Computed values

| formula | symmetry | functional | result |
|---|---|---|---|
| CaYRh2 | P4/mmm | r²SCAN | Y 4d orbital occupancy per atom 2.0; band center ε_4d − E$_{F}$ of occupied Y states -2.33 eV; Rh 4d orbital occupancy per atom 8.7; band center ε_4d − E$_{F}$ of occupied Rh states -1.93 eV |
| monoclinic Ba$_{2}$GeSbAs | P2$_{1}$/m, No. 11 | r2SCAN+rVV10 | shortest Ge–As bond length 2.39 angstrom; shortest Ge–Sb bond length 2.81 angstrom; shortest Ba–As bond length 3.13 angstrom |